PBEsol predicts that PtCaGeH (space group P4/nmm) (remark: without LO-TO splitting) has a highest optical phonon frequency at Γ of 917 1/cm. MACE-MPA-0 (machine-learned potential) predicts that Ti6In2C (space group P4/mmm) (remark: without LO-TO splitting) has a highest optical phonon frequency at Γ of 393 1/cm. r2SCAN predicts that KGaPo2 (space group I4/mcm) (remark: without LO-TO splitting) has a highest optical phonon frequency at Γ of 200 1/cm. r2SCAN gives Cu$_{3}$Mo (space group Pmmm) (remark: without LO-TO splitting) a highest optical phonon frequency at Γ of 246 1/cm. SevenNet-l3i5 (machine-learned potential) gives GaAl3As3Sb (space group Cm) (-1.5% biaxial strain in the (100) plane) (remark: without LO-TO splitting) a highest optical phonon frequency at Γ of 339 1/cm. r2SCAN+D3(BJ)-ATM gives ScYO$_{3}$ (space group Imma) (remark: without LO-TO splitting) a highest optical phonon frequency at Γ of 711 1/cm. PBEsol gives In$_{4}$N$_{2}$PAs (space group I-4) (-1.5% isotropic strain within the (001) plane) (remark: without LO-TO splitting) a highest optical phonon frequency at Γ of 514 1/cm. r2SCAN predicts that Al3NPAs (space group Imm2) (remark: without LO-TO splitting) has a highest optical phonon frequency at Γ of 535 1/cm. PET-OMat-S (machine-learned potential) gives pyrite-type ZnO$_{2}$ (+3% isotropic strain within the (001) plane) (remark: without LO-TO splitting) a highest optical phonon frequency at Γ of 832 1/cm. r2SCAN gives MoHfGe (space group Pnma) (under biaxial strain of +4.5% in the (100) plane, other dimensions fixed) (remark: without LO-TO splitting) a highest optical phonon frequency at Γ of 256 1/cm. PBEsol predicts that Ga$_{4}$Al$_{2}$As$_{3}$Sb$_{3}$ (space group P3m1) (remark: without LO-TO splitting) has a highest optical phonon frequency at Γ of 328 1/cm. PBEsol predicts that CoNiB2 (space group Amm2) (remark: without LO-TO splitting) has a highest optical phonon frequency at Γ of 756 1/cm. HISS predicts that Pt6In2N (space group Fm-3m) (remark: without LO-TO splitting) has a highest optical phonon frequency at Γ of 392 1/cm. r2SCAN gives TaHfScO$_{6}$ (space group P4$_{2}$nm) (remark: without LO-TO splitting) a highest optical phonon frequency at Γ of 836 1/cm. PBEsol predicts that CsKH2Cl4 (space group I422) (remark: without LO-TO splitting) has a highest optical phonon frequency at Γ of 1015 1/cm. PBEsol gives Pd$_{5}$LiAs (space group P4/mmm) (remark: without LO-TO splitting) a highest optical phonon frequency at Γ of 345 1/cm.